Calculated properties

monoclinic hafnium dioxide, Lu-Lu pair (Lu_Hf–Lu_Hf) by PBE0 (remark: the host may rearrange around Lu_Hf–Lu_Hf(0)) => (0/2-) charge transition level above the VBM 1.54 eV
alpha-Al2O3 (R-3c), N on O's site next to N on O's site by HSE06 (remark: the host may rearrange around N_O–N_O(+3)) => (3+/2+) charge transition level above the VBM 0.94 eV, (3+/2+) charge transition level below the CBM 7.16 eV
beta-La2WO6 (P2_12_12_1), La-site Zr, Wyckoff site 4a, x = 0.07, y = 0.08, z = 0.92 by HSE06 (remark: further charges may be stable) => (2+/+) charge transition level above the VBM 1.05 eV, (2+/+) charge transition level below the CBM 3.69 eV, (+/0) charge transition level above the VBM 3.92 eV, (+/0) charge transition level below the CBM 0.83 eV
L-antimony(III) oxide fluoride (Pnma), O-site N by HSE06 => (3+/+) charge transition level above the VBM 0.22 eV, (3+/+) charge transition level below the CBM 3.97 eV, (+/0) charge transition level above the VBM 0.72 eV, (+/0) charge transition level below the CBM 3.46 eV, (0/-) charge transition level above the VBM 0.77 eV, (0/-) charge transition level below the CBM 3.42 eV
BaSrCu2Se2F2 (P4mm), Li on Sr's site by r2SCAN with HSE06 band edges => (0/-) charge transition level above the VBM 0.10 eV, (0/-) charge transition level below the CBM 2.43 eV
ZrGe2O6 (C2/c), Ge-site Sb by r2SCAN with HSE06 band edges => (+/-) charge transition level above the VBM 3.38 eV, (+/-) charge transition level below the CBM 2.67 eV
2H-aluminium nitride, Si-vacancy pair (Si_Al–V_N) by PBE0 (remark: Si_Al–v_N(-4) may not be converged) => (3-/4-) charge transition level above the VBM 5.87 eV
BeZnSi2P4 (I-4), Al on Be's site by DD-RSH-CAM => (+/0) charge transition level above the VBM 1.96 eV, (+/0) charge transition level below the CBM 0.05 eV
Mg2HgZnSe4 (I-42m), Al on Zn's site by r2SCAN+rVV10 with HSE06 band edges => (+/0) charge transition level above the VBM 2.11 eV, (+/0) charge transition level below the CBM 0.02 eV
tetragonal LaOF (P4/nmm), S on F's site by HSE06 => (2+/+) charge transition level above the VBM 1.03 eV, (2+/+) charge transition level below the CBM 5.33 eV, (+/-) charge transition level above the VBM 2.05 eV, (+/-) charge transition level below the CBM 4.31 eV
calcium zinc oxysulfide (P6_3mc), Zn-site Al by r2SCAN with HSE06 band edges (remark: further charges may be stable) => (+/-) charge transition level above the VBM 3.89 eV, (+/-) charge transition level below the CBM 0.15 eV
CaSn(BO3)2 (R-3), B vacancy by r2SCAN with HSE06 band edges (remark: further charges may be stable) => (-/2-) charge transition level above the VBM 3.38 eV, (-/2-) charge transition level below the CBM 2.50 eV, (2-/3-) charge transition level above the VBM 3.92 eV, (2-/3-) charge transition level below the CBM 1.96 eV
rhombohedral bismuth iodide, I-site Te by r2SCAN+rVV10 with HSE06 band edges => (3+/+) charge transition level above the VBM 0.61 eV, (3+/+) charge transition level below the CBM 2.47 eV, (+/0) charge transition level above the VBM 0.74 eV, (+/0) charge transition level below the CBM 2.34 eV, (0/-) charge transition level above the VBM 1.10 eV, (0/-) charge transition level below the CBM 1.99 eV
anatase TiO2 (I41/amd), vacancy of Ti next to interstitial H by HSE06 (remark: the host may rearrange around v_Ti–H_i(+1)) => (+/3-) charge transition level above the VBM 1.77 eV, (+/3-) charge transition level below the CBM 1.87 eV
barium indium oxide (Ima2), O self-interstitial by HSE06 (remark: further charges may be stable) => (0/-) charge transition level above the VBM 0.57 eV, (0/-) charge transition level below the CBM 1.61 eV, (-/2-) charge transition level above the VBM 0.68 eV, (-/2-) charge transition level below the CBM 1.50 eV
LaAuO (P4/nmm), O-site F by r2SCAN with HSE06 band edges (remark: The perfect crystal gains by a distortion that a defect or a carrier set off in another calculation, so it is probably unstable at 0 K, and these numbers are for the undistorted form; Its formation energy is below zero at every Fermi level, so either the crystal takes up this defect in bulk, or a competing phase that would limit it isn't listed) => (+/0) charge transition level above the VBM 0.37 eV, (+/0) charge transition level below the CBM 0.01 eV